Simulation summary

| crystal | case | method | remark | initial-state Ga 1s binding-energy shift (relative to its element's mean in the defect-free film) [eV] | initial-state Ga 1s binding-energy shift (relative to the same atom without the defect) [eV] |
|---|---|---|---|---|---|
| low-density non-crystalline InGaZnO4 (mass density 5.53 g/cm³) | Ga atom (bonded to 4 O; 3.95 Å from the defect) at an O vacancy (charge +2; the missing O was bonded to 1 Ga and 3 Zn; nearest metals Ga at 2.3 Å, Zn at 2.6 Å, Zn at 3.1 Å, Zn at 3.5 Å and Ga at 3.6 Å) | DFT (r2SCAN) | not checked against measurements; a learned potential made the glass; without the cell's charged background, about 0.2 eV higher per unit of positive charge; with the core hole its sign may differ | 0.25 | 0.22 |